Computed values

| formula | space group | system | method | remark | result |
|---|---|---|---|---|---|
| ruthenium(III) iodide | - | ultrathin sheet | HSE12 | doubtful | computed widest gap in the density of states around EF 1.543 eV |
| RbK2SbBr6 | R3, No. 146 | neutral Vac_K center (site 1 of 2), 40-atom simulation cell, with respect to the elemental phases | r2SCAN meta-GGA | - | defect formation enthalpy ΔHf 4.43 eV |